When the gas-phase reaction Hf(tBu)4 → Hf(tBu)3 + tBu is calculated with r2SCAN-D4//PBE0-D3(BJ) (remark: not checked against measurements; the functionals disagree widely), the bond dissociation energy at 298 K (as an enthalpy) is 257.8 kJ mol⁻¹.
When an O vacancy with one H inside, in amorphous InGaO (cation ratio In:Ga = 1:5) (24 sampled sites that can trap electrons, Fermi level at the conduction band minimum) is calculated with HSE06 hybrid DFT (remark: a learned potential made the glass; not checked against measurements), the proportion of sites with a stable charge of +1 is 88 % and the proportion of sites with a stable charge of -1 is 12 %.
We ran r2SCAN-D4//rev-vdW-DF2 on solid W(C16H20)(Me)2 (C16H20 has SMILES CC(C)(c1ccc[cH-]1)C(C)(C)c1ccc[cH-]1) (molecular crystal, space group P21/c, 4 formula units per primitive cell) (remark: the same calculation in rev-vdW-DF2 missed its lab check on differences between like compounds) and found that its static sublimation energy without vibrational contributions is 105.3 kJ mol⁻¹, its Δ_subH at 298 K (approximated by static Δ_subE − 2RT) is 100.3 kJ mol⁻¹ and its D4 contribution to ΔE_sub (static) is 72.2 kJ mol⁻¹.
When an In atom (with a share of the trapped electrons; neighbours O at 2.15, 2.16, 2.30, 2.37 and 2.48 Å; nearest metal In at 2.82 Å; 2.36 Å from the defect) at interstitial H (charge -1; as a hydroxyl; nearest metals In at 2.4 Å, Zn at 2.5 Å, In at 2.5 Å, In at 2.8 Å and In at 2.9 Å) in amorphous InGaZnO_x (In/Ga/Zn molar ratio 4/1/1) is calculated with HSE06 on r2SCAN geometries (remark: such values missed their lab check, which had only other elements; a learned potential made the glass; metals trap two of the electrons, and in HSE06 such forms are almost never as stable as charge +1; includes a lasting rearrangement of the glass), the ¹¹⁵In NQCC (C_Q) is -296 MHz and the ηQ is 0.68.
When Al(CH3CH(CH2)CH3)2F on Al/Ni-terminated NiAl(110) is calculated with detailed balance with unit sticking on rev-vdW-DF2 (remark: this method missed its lab check on binding energies), the log10(kd/s⁻¹) for desorption at 200 °C is 0.6, the log10(kd/s⁻¹) for desorption at 300 °C is 3.7 and the log10(kd/s⁻¹) for desorption at 400 °C is 5.9.
We ran r2SCAN+rVV10 on the reaction Si-N + H2 → Si-H + H-N of one molecule with one Si-N bond in Si-rich hydrogenated amorphous silicon nitride (a-SiN:H, 13 at.% H, Si52N56H16 supercell) (at one 1.71 Å bond picked as typical, with the attacked Si bonded to 4 N, and the leaving N to 3 Si at angles of 105° and 117° to the bond, before the molecule comes) (remark: the glass is a bond-switching model) and found that its Bader atomic charge Q of the attacked silicon centre is 3.08 e and its q_Bader(leaving N) is -2.31 e.
We ran r2SCAN with semicore states on a Zn atom (bonded to 4 O at 1.92 to 2.16 Å) in amorphous InGaZnO_x (In/Ga/Zn molar ratio 3/2/1) (defect-free, quenched sample 1) (remark: such values missed their lab check; a learned potential made the glass) and found that its ⁶⁷Zn quadrupole coupling C_Q (eQV_zz/h) is 34.0 MHz.
We ran r2SCAN meta-GGA on an In atom (bonded to 5 O; to 6 O without the defect; 3.43 Å from the defect) (the higher in shift of 2 such) at interstitial H (charge -1; as a hydroxyl; nearest metals Zn at 2.4 Å, Zn at 2.4 Å, Zn at 2.4 Å, Zn at 2.9 Å and Zn at 3.0 Å) in amorphous InGaZnO4 (remark: not checked against measurements; a learned potential made the glass; metals trap two of the electrons, and in HSE06 such forms are almost never as stable as charge +1; includes a lasting rearrangement of the glass; without the cell's charged background, about 0.2 eV higher per unit of positive charge; with the core hole its sign may differ) and found that its initial-state In 1s binding energy relative to the average for indium in the defect-free film is 0.13 eV and its initial-state chemical shift of the In 1s XPS binding energy from the same atom's defect-free value is 0.22 eV.